Calculated properties

| Formula | Case | Theory | Remark | Result |
|---|---|---|---|---|
| R3m InGaZnO4 with 25% of the Zn atoms replaced by La (3.1×10²¹ cm⁻³) | gallium and zinc occupying different crystal layers, neutral dopant superlattice, r2SCAN cell parameters of the undoped host, SOC excluded | TASK on r2SCAN geometries | not checked against measurements | Fermi velocity relative to that of the undoped band, corrected for supercell zone folding 0.98; fraction of spectral weight remaining in the unfolded band at the Fermi surface (FS) 84 %; La-projected weight of the band at E_F 5.8 %; pre-doping band weight on the replaced atom at E_F 1.9 % |
| β-ZrF4(100) with one added ZrF4 unit | reaction ZrCl2* + F* + HCl(g) → ZrCl3* + HF(g) at the added Zr atom (originally bonded to 6 F), in-plane supercell area: 1.54 nm2 | HSE06-D3(BJ)//r2SCAN+rVV10 | not checked against measurements | reaction energy of the ligand uptake step 0.14 eV |